Computed values

crystal & case & functional & remark & result \\
\hline
C + Ir system (two neutral atoms in free space) & interaction energy as a fraction of the bare internuclear repulsion, lowest state identified & scalar-relativistic r2SCAN & not checked against measurements; lacks spin-orbit coupling, which matters here & screening function (0.8 Å apart) 0.0148; screening function (0.9 Å apart) 0.00907; screening function (1 Å apart) 0.00527; screening function (1.1 Å apart) 0.00271; screening function (1.2 Å apart) 0.000971; screening function (1.3 Å apart) -0.000203 \\
an isolated pair of neutral Cr and Te atoms & lowest electronic state found, the interaction energy over the bare nuclei's repulsion & scalar-relativistic r2SCAN & not checked against measurements & screening function (0.7 Å apart) 0.0246; screening function (0.8 Å apart) 0.0176; screening function (0.9 Å apart) 0.0129; screening function (1 Å apart) 0.00948; screening function (1.1 Å apart) 0.00684; screening function (1.2 Å apart) 0.00489 \\
an isolated pair of neutral Mn and Se atoms & lowest electronic state found, the interaction energy over the bare nuclei's repulsion & scalar-relativistic r2SCAN & not checked against measurements & screening function (0.6 Å apart) 0.0377; screening function (0.7 Å apart) 0.0264; screening function (0.8 Å apart) 0.0184; screening function (0.9 Å apart) 0.0127; screening function (1 Å apart) 0.00871; screening function (1.1 Å apart) 0.00600 \\
Ar + Cd system (two neutral atoms in free space) & interaction energy as a fraction of the bare internuclear repulsion, lowest state identified & scalar-relativistic r2SCAN & not checked against measurements; the basis may hold a barely bound electron too tightly & screening function (0.45 Å apart) 0.0758 \\
Na + Hf system (two neutral atoms in free space) & interaction energy as a fraction of the bare internuclear repulsion, lowest state identified & scalar-relativistic r2SCAN & not checked against measurements & screening function (0.6 Å apart) 0.0329; screening function (0.7 Å apart) 0.0220; screening function (0.8 Å apart) 0.0152 \\
Cl + Cd system (two neutral atoms in free space) & interaction energy as a fraction of the bare internuclear repulsion, lowest state identified & scalar-relativistic r2SCAN & not checked against measurements & screening function (1.3 Å apart) 0.00373; screening function (1.4 Å apart) 0.00259; screening function (1.5 Å apart) 0.00172; screening function (1.6 Å apart) 0.00107; screening function (1.8 Å apart) 0.000237; screening function (2 Å apart) -0.000190 \\
B + Bi system (two neutral atoms in free space) & interaction energy as a fraction of the bare internuclear repulsion, lowest state identified & scalar-relativistic r2SCAN & not checked against measurements; lacks spin-orbit coupling, which matters here & screening function (0.8 Å apart) 0.0196; screening function (0.9 Å apart) 0.0138; screening function (1 Å apart) 0.00980; screening function (1.1 Å apart) 0.00692; screening function (1.2 Å apart) 0.00480; screening function (1.3 Å apart) 0.00322 \\
H + N system (two neutral atoms in free space) & interaction energy as a fraction of the bare internuclear repulsion, lowest state identified & scalar-relativistic r2SCAN & not checked against measurements & screening function (0.25 Å apart) 0.348; screening function (0.3 Å apart) 0.282; screening function (0.35 Å apart) 0.224; screening function (0.4 Å apart) 0.174; screening function (0.45 Å apart) 0.133; screening function (0.5 Å apart) 0.0975 \\
an isolated pair of neutral Y and Cs atoms & lowest electronic state found, the interaction energy over the bare nuclei's repulsion & scalar-relativistic r2SCAN & not checked against measurements & screening function (1.4 Å apart) 0.00306; screening function (1.5 Å apart) 0.00232; screening function (1.6 Å apart) 0.00176; screening function (1.8 Å apart) 0.00101; screening function (2 Å apart) 0.000567; screening function (2.2 Å apart) 0.000302 \\
Ne + Fe system (two neutral atoms in free space) & interaction energy as a fraction of the bare internuclear repulsion, lowest state identified & scalar-relativistic r2SCAN & not checked against measurements & screening function (0.15 Å apart) 0.361; screening function (0.2 Å apart) 0.274; screening function (0.25 Å apart) 0.214; screening function (0.3 Å apart) 0.172; screening function (0.35 Å apart) 0.140; screening function (0.4 Å apart) 0.110 \\
Xe + Ba system (two neutral atoms in free space) & interaction energy as a fraction of the bare internuclear repulsion, lowest state identified & scalar-relativistic r2SCAN & not checked against measurements & screening function (2.4 Å apart) 0.000238; screening function (2.6 Å apart) 0.000137; screening function (2.8 Å apart) 7.86e-05; screening function (3 Å apart) 4.61e-05; screening function (3.25 Å apart) 2.56e-05; screening function (3.5 Å apart) 1.62e-05 \\
B + K system (two neutral atoms in free space) & interaction energy as a fraction of the bare internuclear repulsion, lowest state identified & scalar-relativistic r2SCAN & not checked against measurements & screening function (0.3 Å apart) 0.218; screening function (0.35 Å apart) 0.177; screening function (0.4 Å apart) 0.145; screening function (0.45 Å apart) 0.122; screening function (0.5 Å apart) 0.104; screening function (0.6 Å apart) 0.0792 \\
an isolated pair of neutral Co and Zr atoms & lowest electronic state found, the interaction energy over the bare nuclei's repulsion & scalar-relativistic r2SCAN & not checked against measurements & screening function (0.6 Å apart) 0.0374; screening function (0.7 Å apart) 0.0238; screening function (0.8 Å apart) 0.0150 \\
an isolated pair of neutral Li and Xe atoms & lowest electronic state found, the interaction energy over the bare nuclei's repulsion & scalar-relativistic r2SCAN & not checked against measurements & screening function (1.4 Å apart) 0.00772; screening function (1.5 Å apart) 0.00594; screening function (1.6 Å apart) 0.00452; screening function (1.8 Å apart) 0.00257; screening function (2 Å apart) 0.00144; screening function (2.2 Å apart) 0.000815 \\
Ne + Hg system (two neutral atoms in free space) & interaction energy as a fraction of the bare internuclear repulsion, lowest state identified & scalar-relativistic r2SCAN & not checked against measurements & screening function (0.25 Å apart) 0.167; screening function (0.3 Å apart) 0.129; screening function (0.35 Å apart) 0.101; screening function (0.4 Å apart) 0.0809; screening function (0.45 Å apart) 0.0655; screening function (0.5 Å apart) 0.0532 \\
As + Xe system (two neutral atoms in free space) & interaction energy as a fraction of the bare internuclear repulsion, lowest state identified & scalar-relativistic r2SCAN & not checked against measurements & screening function (1.3 Å apart) 0.00346; screening function (1.4 Å apart) 0.00259; screening function (1.5 Å apart) 0.00192; screening function (1.6 Å apart) 0.00142; screening function (1.8 Å apart) 0.000769; screening function (2 Å apart) 0.000420 \\